Calculated properties

the reaction Al(iPr-amd)(C2H5)* → Al(iPr-amd)* + C2H5* on Al-terminated NiAl(100), iPr-amd: N,N'-diisopropylacetamidinate / rev-vdW-DF2 (remark: this method missed its lab check; the barrier may be far too high, as the top wasn't joined to the reactant; no saddle, as the path falls straight to the products) / energy of the proposed path's top above the adsorbed reactant 1.08 eV
dissociation of adsorbed BI3 into adsorbed BI2 and I on Mo(110) / RPBE//rev-vdW-DF2 (remark: no saddle, as the path falls straight to the products; a reactant or product has no intact minimum; further bonds break past the saddle) / energy of the proposed path's top above the adsorbed reactant 0.04 eV / energy of the proposed path's top relative to the gas-phase reactant -0.33 eV
decomposition of adsorbed MoF4 to adsorbed MoF3 and adsorbed F on silicon-terminated Mo3Si(110) with 17.7 preadsorbed silicon atoms per square nanometer, 1.35 nm² cell / optB88-vdW//rev-vdW-DF2 (remark: the same calculation in rev-vdW-DF2 missed its lab check on clean surfaces' barriers; the surface itself rearranges; the search may have missed a lower arrangement of the layer; no saddle, as the path falls straight to the products; the top lies below the separated reactants or products) / energy of the proposed path's top above the adsorbed reactant -0.18 eV
loss of one H atom from adsorbed CH3CH2CH2CH to the Al/Ru-terminated RuAl(110) surface, leaving CH3CH2CH2C* and H* / r2SCAN+rVV10//rev-vdW-DF2 (remark: the same calculation in rev-vdW-DF2 missed its lab check; no saddle was found on the path; the slab's lower magnetic state isn't used) / energy of the proposed path's top above the adsorbed reactant 0.23 eV
reaction AlH3(N(CH3)3)* → AlH2(N(CH3)3)* + H* on Al-terminated Al3Ti(110) precovered with 10.0 Cl per nm², 1.4 nm² cell / r2SCAN+rVV10//rev-vdW-DF2 (remark: the same calculation in rev-vdW-DF2 missed its lab check on clean surfaces' barriers; the surface itself rearranges; an adsorbed state may be short-lived; it may split as it lands; the layer has a lower arrangement that the search missed; the layer rearranges into a higher form than its reference, and a lower one may exist; may include a further rebuilding of the surface; no saddle, and the path may rise further) / energy of the proposed path's top above the adsorbed reactant 0.83 eV
reaction AlH3(N(CH3)3)* → AlH3* + N(CH3)3* on Al-terminated γ-TiAl(110) precovered with 3.7 CH3CH(CH3)O per nm², 1.37 nm² cell / optB88-vdW//rev-vdW-DF2 (remark: the same calculation in rev-vdW-DF2 missed its lab check on clean surfaces' barriers; the layer rearranges into a higher form than its reference, and a lower one may exist; it may split as it lands; the search may have missed a lower arrangement of the layer; the barrier may be far too high, as the top wasn't joined to the reactant; no saddle, as the path falls straight to the products) / energy of the proposed path's top above the adsorbed reactant 0.83 eV
Co(CO)4* → Co(CO)3* + CO* on the (100) face of CoSi, Co/Si-terminated, with 5.1 CH3 nm⁻² preadsorbed, 1.17 nm² cell / r2SCAN+rVV10//rev-vdW-DF2 (remark: the same calculation in rev-vdW-DF2 missed its lab check on clean surfaces' barriers; a pose with a barely broken bond is lower; an adsorbed state may be short-lived; it may split as it lands; the barrier may be too low, as DFT didn't follow the whole path; no saddle was found on the path; the slab's lower magnetic state isn't used; the top lies below the separated reactants or products) / energy of the proposed path's top above the adsorbed reactant -0.03 eV
reaction Al(acac)Cl* → AlCl* + acac* on Al-terminated Ni2Al3(10-11), acac: acetylacetonate / RPBE//rev-vdW-DF2 (remark: no saddle was found on the path) / energy of the proposed path's top above the adsorbed reactant 0.97 eV